Calculated properties

Within DFT (r2SCAN), DyCuPb in P63mc is found to have a volume of 22.2 Å^3/atom.
NdMg12 in I4/mmm was studied in DFT (r2SCAN), where its interband contribution to ε_2 at 0.5 eV equals 91, its interband contribution to ε_2 at 0.75 eV equals 64, its interband contribution to ε_2 at 1 eV equals 51, its interband contribution to ε_2 at 1.25 eV equals 52, its interband contribution to ε_2 at 1.5 eV equals 47 and its interband contribution to ε_2 at 2 eV equals 22.
Within DFT (r2SCAN), Ca2MgRh2 in P4/mbm is found to have a mean Bader effective charge Q_B of Ca of 1.28 e, a mean Bader effective charge Q_B of Mg of 1.30 e and a mean Bader effective charge Q_B of Rh of -1.93 e.
Cs2TlCd2Br7 in I4/mmm was studied in r2SCAN+rVV10, where its effective mass of electrons in the (001) plane equals 0.28 m_0 and its electron effective mass along the c axis equals 1.8 m_0.
Within DFT (r2SCAN), ScNi4Cu8 in I4/mmm is found to have an occupation n_3d per Sc atom of 1.8, an occupied Sc 3d band centre relative to E_F of -2.70 eV, an occupation n_3d per Ni atom of 9.0, an occupied Ni 3d band centre relative to E_F of -1.75 eV, an occupation n_3d per Cu atom of 9.8 and an occupied Cu 3d band centre relative to E_F of -3.10 eV.
Within DFT (r2SCAN), Hf2Au3 in P4/nmm is found to have an occupation n_5d per Hf atom of 3.1, an occupied Hf 5d band centre relative to E_F of -2.75 eV, an occupation n_5d per Au atom of 9.5 and an occupied Au 5d band centre relative to E_F of -5.52 eV.
Mg5Au4Zn2 in C2/m was studied in DFT (r2SCAN), where its density of states at the Fermi level with spin-orbit coupling equals 0.23 per eV per atom.
Within r2SCAN+rVV10, Cs2Sc2US6 in C2/m is found to have an electron effective mass for density of states calculations of 4.4 m_0, a conduction band effective density of states N_c at 300 K of 2.3e+20 cm^-3, an energy separation to the next conduction band of the same spin of 0.24 eV, an energy distance to the bottom of the conduction band of opposite spin of 0.49 eV, a valence-band hole effective mass of 11 m_0 and an effective hole mass for density of states calculations of 10 m_0.
K2SnAs2 in Ibam was studied in r2SCAN+rVV10, where its calculated bandgap energy equals 1.31 eV.
Within DFT (r2SCAN), Mg2AgAuGa in P21/m is found to have a real part of the dielectric constant at a wavelength of 633 nm of -13 and an imaginary part of the relative permittivity at 633 nm of 16.
CoIrPt6 in I4/mmm was studied in DFT (r2SCAN), where its DOS(E_F) equals 0.74 per eV per atom.
Within r2SCAN+U, K2CeAlSi4O12 in C2/c is found to have an opposite-spin valence band edge below the VBM of 3.06 eV and an opposite-spin CBM relative to the overall CBM of 0.05 eV.
Cs2AcIO6 in R-3m was studied in DFT (r2SCAN), where its effective mass of electrons in the (001) plane equals 0.74 m_0 and its electron effective mass along the c axis equals 0.96 m_0.
Cs2TiBr4F2 in C2/m was studied in r2SCAN+rVV10, where its calculated bandgap energy equals 1.91 eV.
Sc2HfZnN in P4/mmm was studied in DFT (r2SCAN), where its shear modulus μ equals 101 GPa, its elastic modulus (E) equals 240 GPa, its Poisson coefficient equals 0.19, its crystallographic density D_x equals 6.93 g/cm^3, its bulk modulus −V(∂P/∂V) equals 130 GPa and its universal anisotropy factor A_U equals 0.07.
Within r2SCAN+rVV10, Cs2Pd2USe4 in C2/m is found to have a palladium 4d density of states at the Fermi energy per eV per palladium atom of 0.92, a uranium 6d density of states at the Fermi energy per eV per uranium atom of 0.17, a uranium 5f density of states at the Fermi energy per eV per uranium atom of 1.43 and a selenium 4p density of states at the Fermi energy per eV per selenium atom of 0.47.